Q: What does HSE06 ΔSCF on HSE06+D3(BJ) geometries give for an O atom (bonded to 3 Hf at 2.03 to 2.10 Å; 6.3 Å into the amorphous HfO2 from the interface) in a stack of non-crystalline HfO2 on top of a single MoS2 monolayer (remark: atoms' shifts narrowly missed their lab check; one small model of the interface)?
A: The core-level O 1s binding-energy shift (relative to the mean line inside the amorphous HfO2) is -0.02 eV.

Task: estimate the rev-vdW-DF2 result for Ru(dmbd)(CO)3 adsorbed on Ru(0001) precovered with 7.5 H per nm² (1.59 nm² cell, dmbd: 2,3-dimethylbutadiene) (remark: a ligand is bound by another atom than usual).
Answer: net Bader charge on the adsorbate -0.99 e, work function change on adsorption -0.42 eV and highest harmonic wavenumber of the adsorbate 3134 cm-1

Task: estimate the HSE06 on r2SCAN+rVV10 geometries result for TiO2 (anatase, 16 f.u. cell, 1 Ge in place of Ti) (stress-free) (remark: the same calculation in r2SCAN+rVV10 missed its lab check; these methods wrongly put other TiO2 phases below rutile).
Answer: energy relative to the rutile phase -77.8 meV per formula unit

Task: estimate the r2SCAN result for an O atom (bonded to 2 In and 2 Ga; 3.31 Å from the defect) at interstitial H (charge -1; as a hydroxyl; nearest metals Ga at 2.3 Å, Ga at 2.5 Å, In at 2.7 Å, Ga at 2.9 Å and In at 3.1 Å) in amorphous In-Ga oxide (In:Ga = 1:2) (remark: not checked against measurements; a learned potential made the glass; metals trap two of the electrons, and in HSE06 such forms are almost never as stable as charge +1; without the cell's charged background, about 0.2 eV higher per unit of positive charge; with the core hole its sign may differ).
Answer: initial-state O 1s binding-energy shift (relative to its element's mean in the defect-free film) -0.14 eV and initial-state O 1s binding-energy shift (relative to the same atom without the defect) -0.30 eV

Q: What does r2SCAN give for a P interstitial defect (P_i) in rutile MgF2?
A: The distance from the P atom to its nearest neighbour, F (charge +5) is 1.61 Å, the distance from the P atom to its nearest neighbour, F (charge +3) is 1.58 Å, the distance from the P atom to its nearest neighbour, F (charge +2) is 1.69 Å, the distance from the P atom to its nearest neighbour, F (charge +1) is 1.84 Å, the distance from the P atom to its nearest neighbour, F (charge 0) is 1.65 Å and the distance from the P atom to its nearest neighbour, Mg (charge -2) is 2.40 Å.

Task: estimate the r2SCAN+rVV10//rev-vdW-DF2 result for the reaction HI* + O* → OH* + I* on Ru/Si-terminated CsCl-type RuSi(110) (remark: the same calculation in rev-vdW-DF2 missed its lab check; no saddle was found on the path).
Answer: energy of the proposed path's top above the separately adsorbed reactants 0.06 eV

Q: What does r2SCAN with semicore states give for a Zn atom (bonded to 4 O at 1.90 to 2.02 Å) in low-density a-InGaZnO4 (ρ = 4.75 g/cm³) (defect-free, quenched sample 2) (remark: such values missed their lab check; a learned potential made the glass)?
A: The quadrupole coupling C_Q of ⁶⁷Zn is 23.1 MHz.

Task: estimate the scalar-relativistic ωB97M-V result for the sodium–gallium neutral-atom pair in isolation (lowest electronic state found, classical scattering by the repulsive part of the potential, by centre-of-mass energy) (remark: not checked against measurements).
Answer: momentum-transfer cross section (at 100 eV) 2.82 Å², momentum-transfer cross section (at 300 eV) 1.68 Å², momentum-transfer cross section (at 1000 eV) 0.796 Å² and momentum-transfer cross section (at 3000 eV) 0.363 Å²